Simulation summary

## VCr3W2 (Amm2, #38)
LAK results
remark: doubtful: it includes the strain energy of another functional's geometry
ΔH_f: 0.29 eV per atom

## Mg2ZrO4 (C2/m)
DFT (r2SCAN) results
ΔH_f: -3.27 eV per atom

## BaCaAg2AsP (C2/m, #12)
PET-MAD-S 1.6 (machine-learned potential) results
ΔH_f: -0.90 eV per atom

## IrPt3 (I4/mmm, #139)
LDA+SOC results
remark: doubtful: it includes the strain energy of another functional's geometry
ΔH_f: 0.08 eV per atom